We ran PBEsol+SOC on an Ir dopant on an In site (Ir_{In}) in rock-salt indium phosphide (25% Ir) and found that its density of states N(E) averaged over approximately EF ± 0.4 eV is 0.415 states/eV per atom.

We ran HISS on a Zn dopant on a Si site (Zn_{Si}) (site 1 of 2) in CaLaAgSi3 (No. 69) (1 in 12) and found that its density of states N(E) averaged over approximately EF ± 0.4 eV is 0.276 states/eV per atom.